Simulation summary

TiTaRu₂ intermetallic in P4/mmm, No. 123, (110) face, 4.3 Å film | PET-OMat-S (machine-learned potential) | surface energy: 2.2 J/m2
Cu₃Ru intermetallic in Pm3̄m, No. 221 | PBEsol | density of states within about 0.4 eV of the Fermi level: 1.000 states/eV per atom | shear modulus (Hill average): 54.45 GPa | Young's modulus (Hill average): 149.8 GPa | highest zone-centre vibration of the computed cell: 251.3 cm⁻¹ | energy of mixing from Cu and Ru in the Fm-3m structure: 275.0 meV/atom | Poisson's ratio (Hill average): 0.376